Computed values

antipolar orthorhombic (Pbca) HfO2 with La on 6.25% of the cation sites and compensating vacancies on 1.56% of the O sites, clamped to the polar phase's (001) plane at -1% biaxial strain, in its own lowest orientation, one quasi-random Hf30La2O63 cell by r²SCAN+rVV10 (remark: not checked against measurements) → shortest edge of the pseudocubic cell 4.993 Å, middle edge of the pseudocubic cell 5.116 Å, longest edge of the pseudocubic cell 5.211 Å
monoclinic P21/c HfO2 co-doped with Mg (3.12%) and Nb (6.25%) on the cation sublattice, stress-free, one quasi-random Hf29Nb2MgO64 cell by r²SCAN+rVV10 (remark: not checked against measurements) → shortest edge of the pseudocubic cell 5.077 Å, middle edge of the pseudocubic cell 5.171 Å, longest edge of the pseudocubic cell 5.253 Å